* NbRu<sub>2</sub>Fe intermetallic (P4/mmm), (1 1 0) slab, 6.6 Å film: DFT (PBEsol) work function 4.72 eV
* BaPd<sub>5</sub>Ga<sub>2</sub> intermetallic (Immm), (0 1 0) slab, 10.6 Å film: r2SCAN meta-GGA work function 3.77 eV
* CuZn<sub>3</sub>Ga intermetallic (Cmcm), (0 1 0) slab, 23.0 Å film: optPBE-vdW work function 4.29 eV
* La3Ir, (100) film, about 11 Å thick: DFT (PBEsol) work function 3.02 eV
* BaZn2Bi2 (I4/mmm), (100) surface, 7.5 Å film: HSE06 hybrid DFT work function 3.48 eV
* zirconium manganese aluminum silicide (Zr<sub>3</sub>MnAl<sub>3</sub>Si<sub>2</sub>) (P-62m), (10-10) slab, 17.0 Å film: r2SCAN meta-GGA work function 3.63 eV
* TaVCrC2 (R3m), (11-20) surface, 8.9 Å film: DFT (PBEsol) work function 4.01 eV
* Pd6AuZn2, (010) film, about 11 Å thick ({001} on the underlying tetragonal axes): BLYP work function 4.61 eV
* C4 Mo1 Si3 (Cm), (0 1 0) slab, 6.1 Å film: DFT (PBEsol) work function 4.63 eV
* CrB-type NbB, (1 0 0) slab, 4.9 Å film: r2SCAN meta-GGA work function 3.90 eV; vs lab value: NbB (Cmcm): work function = 3.61 eV (298 K)
* strontium platinum copper silicide (SrPt<sub>2</sub>CuSi<sub>2</sub>) (P-3m1), (10-10) slab, 14.4 Å film: mBEEF work function 4.50 eV
* tungsten selenide (WSe<sub>2</sub>), substitutional tantalum on the tungsten site (TaW) in a sheet, 1 in 12: HSE06 hybrid DFT work function 5.35 eV
* VPd11 (Cmmm), (010) surface, 11.6 Å film: r2SCAN meta-GGA work function 4.89 eV
* YPdBC (P4/nmm), (100) surface, 5.6 Å film: r²SCAN+D3(BJ) work function 3.81 eV
* CoAgCu<sub>2</sub> intermetallic (R3m), (11-20) slab, 7.8 Å film: DFT (PBEsol) work function 4.42 eV
* BaAuIn3 (I4mm), (100) surface, 9.5 Å film: v2-sregTM work function 3.50 eV